Calculated properties

Crystal & Symmetry & Theory & Result \\
\hline
FeGaAl & I4mm & DFT (r2SCAN) & shear modulus μ 98 GPa; Young modulus 231 GPa \\
(100)-oriented CuZnS2 surface & I-42d & DFT (r2SCAN) & surface energy γ 0.6 J/m^2 \\
TiMo7S16 & Cm & r2SCAN+D4 & ΔEf -1.0 eV/atom \\
(211)-oriented Mg4CdTe5 surface & I-4 & r2SCAN+rVV10 & surface energy γ 0.6 J/m^2 \\